Calculated properties

HgZn15Ge15Sb32Po in P-4 / HSEsol / total magnetic moment per atom: 0.0 Bohr magnetons per atom
trigonal CaZrP₂ in P3̄m1, #164 / r2SCAN / total magnetic moment per atom: 0.0 Bohr magnetons per atom
triclinic Pd₃₀Rh₆Te₂₃ in P1, #1 / r2SCAN / total magnetic moment per atom: 0.0 Bohr magnetons per atom
hexagonal WRe₄C₃ in P6₃/mmc, #194 / r2SCAN / total magnetic moment per atom: 0.0 Bohr magnetons per atom
KBa7Fe3GeS16 in Pm / r2SCAN+rVV10 (remark: the magnetic order is undecided) / total magnetic moment per atom: 0.1 Bohr magnetons per atom
tetragonal SrIr₄Sn₆ in I4̄2m, #121 / r2SCAN / total magnetic moment per atom: 0.0 Bohr magnetons per atom
BaHfP2 in R-3m / r2SCAN / total magnetic moment per atom: 0.0 Bohr magnetons per atom
triclinic La₄Zn₂TaVO₁₂ in P1̄, #2 / r2SCAN (remark: the magnetic order is undecided) / total magnetic moment per atom: 0.1 Bohr magnetons per atom
orthorhombic NaCdP in Pnma, #62 / r2SCAN / total magnetic moment per atom: 0.0 Bohr magnetons per atom
tetragonal Ba₃VSe₅ in I4/mcm, #140 / r2SCAN+rVV10 (remark: the magnetic order is undecided) / total magnetic moment per atom: 0.1 Bohr magnetons per atom
orthorhombic lead pyrotantalate in Cmmm, #65 / r2SCAN+rVV10 / total magnetic moment per atom: 0.0 Bohr magnetons per atom
SrBi2O6 in P-31m / HSE06 / total magnetic moment per atom: 0.0 Bohr magnetons per atom
Sr2AlSbO6 in Fm-3m / r2SCAN / total magnetic moment per atom: 0.0 Bohr magnetons per atom
Ga12SbAs2P9 in Cm / r2SCAN+rVV10 / total magnetic moment per atom: 0.0 Bohr magnetons per atom
tetragonal LaRh₂B₂ in I4/mmm, #139 / PBEsol / total magnetic moment per atom: 0.0 Bohr magnetons per atom
tetragonal LaBe₂Ge₂ in I4/mmm, #139 / r2SCAN / total magnetic moment per atom: 0.0 Bohr magnetons per atom
cubic Ba₄Zr₃TiO₁₂ in Im3̄m, #229 / r2SCAN+rVV10 / total magnetic moment per atom: 0.0 Bohr magnetons per atom
trigonal Ti₃Ga₂B₄ in P3̄m1, #164 / r2SCAN / total magnetic moment per atom: 0.0 Bohr magnetons per atom
triclinic GdYBi₂₂Cu₈O₄₈ in P1, #1 / r2SCAN+U (remark: the magnetic order is undecided) / total magnetic moment per atom: 0.1 Bohr magnetons per atom
cubic Ca₃CdSe₃S in Pm3̄m, #221 / r2SCAN+rVV10 / total magnetic moment per atom: 0.0 Bohr magnetons per atom
triclinic Re₂Se₃S in P1̄, #2 / r2SCAN / total magnetic moment per atom: 0.0 Bohr magnetons per atom
rhombohedral TlBiO₃ in R3̄, #148 / r2SCAN+rVV10 / total magnetic moment per atom: 0.0 Bohr magnetons per atom
triclinic Cu₂WMoO₈ in P1, #1 / r2SCAN / total magnetic moment per atom: 0.0 Bohr magnetons per atom
orthorhombic Ca₃GeSe₂S₂ in Pmn2₁, #31 / r2SCAN+rVV10 / total magnetic moment per atom: 0.0 Bohr magnetons per atom
trigonal HfFe₂Co₃ in P3̄m1, #164 / r2SCAN / total magnetic moment per atom: 1.8 Bohr magnetons per atom
tetragonal Ba₂Ta₅O₉ in P4/mmm, #123 / r2SCAN / total magnetic moment per atom: 0.0 Bohr magnetons per atom
orthorhombic In₂Sn₂O₇ in Pnma, #62 / r2SCAN / total magnetic moment per atom: 0.0 Bohr magnetons per atom
rhombohedral magnesium cyanamide in R3̄m, #166 / r2SCAN / total magnetic moment per atom: 0.0 Bohr magnetons per atom
W3IrC2 in P-6m2 / r2SCAN / total magnetic moment per atom: 0.0 Bohr magnetons per atom
rhombohedral Ni₉Al₆Si₁₀ in R3m, #160 / r2SCAN / total magnetic moment per atom: 0.0 Bohr magnetons per atom
tetragonal NbSiAs in P4/nmm, #129 / PBEsol / total magnetic moment per atom: 0.0 Bohr magnetons per atom
orthorhombic AgMg₂ScS₄ in Cmmm, #65 / r2SCAN / total magnetic moment per atom: 0.0 Bohr magnetons per atom